Calculations on NbMo2Al in P42/mmc, No. 131 with DFT (r2SCAN) yield a formation enthalpy of -0.3 eV per atom.

Calculations on MgHg5S6 in C2, No. 5 with hybrid DFT (HSE06) yield a formation enthalpy of -0.4 eV per atom.

Calculations on GeSi4C5 in I-4m2, No. 119 with hybrid DFT (HSE06) yield a formation enthalpy of -0.1 eV per atom.

Calculations on CoZn in Pm-3m (no spin) with DFT (r2SCAN) yield a formation enthalpy of 0.2 eV per atom.

With DFT (r2SCAN), we obtain for Sc2Ti3Ni4ZnSn5 in Imm2, No. 44 a formation enthalpy of -0.6 eV per atom.

With hybrid DFT (HSE06), we obtain for Ge2As3P in Pmm2 a formation enthalpy of 0.0 eV per atom.

With r²SCAN+rVV10, we obtain for zinc-blende HgSe a formation enthalpy of -0.2 eV per atom. As measured, it has a formation enthalpy of -0.308 eV/atom (298 K).

Calculations on SnSe2 in P42/nmc, No. 137 with r²SCAN+rVV10 yield a formation enthalpy of -0.4 eV per atom. In experiments on SnSe2 (P-3m1), the formation enthalpy is -124.7 kJ/mol (298 K).

With r²SCAN+rVV10, we obtain for Cu2Mg2CdTe4 in P-3m1, No. 164 a formation enthalpy of -0.5 eV per atom.

With DFT (r2SCAN), we obtain for Na2TaNbO4 in P-6m2, No. 187 a formation enthalpy of -2.5 eV per atom.

Calculations on FeRuSi2 in P21 with DFT (r2SCAN) yield a formation enthalpy of -0.5 eV per atom.

With hybrid DFT (HSE06), we obtain for InGaP2 in R3m, No. 160 a formation enthalpy of -0.4 eV per atom.

Calculations on CrSb2 in C2/c, No. 15 with DFT (r2SCAN) yield a formation enthalpy of 0.1 eV per atom.

With hybrid DFT (HSE06), we obtain for CuHg2AlTe4 in I-42m a formation enthalpy of -0.4 eV per atom.

With r²SCAN+U, we obtain for CuBe3AlO5 in P3m1 a formation enthalpy of -2.8 eV per atom.

With r²SCAN+rVV10, we obtain for ZnIn2SnP4 in I-42m, No. 121 a formation enthalpy of -0.3 eV per atom.

Calculations on InGaSe3S2 in P1 with r²SCAN+rVV10 yield a formation enthalpy of -0.5 eV per atom.

With DFT-PBEsol, we obtain for Sr3Nb4O8Te in P21/m a formation enthalpy of -2.6 eV per atom.

Calculations on TlCu3S2 in P21/c, No. 14 with DFT (r2SCAN) yield a formation enthalpy of -0.3 eV per atom. Experiment gives TlCu3S2 (C2/m) a formation enthalpy of -0.275 eV/atom (298 K, EMF).

Calculations on ScTaO4 in I41/a with r²SCANh yield a formation enthalpy of -3.5 eV per atom.

With rev-vdW-DF2, we obtain for Ag8BrCl in Amm2, No. 38 a formation enthalpy of -0.1 eV per atom.

With DFT (r2SCAN), we obtain for Pb3Sn2 in Cmcm, No. 63 a formation enthalpy of 0.1 eV per atom.

With DFT (r2SCAN), we obtain for K6O in P-3m1, No. 164 a formation enthalpy of -0.4 eV per atom.

With r²SCAN+U+rVV10, we obtain for KNaTiCl6 in P21, No. 4 a formation enthalpy of -2.0 eV per atom.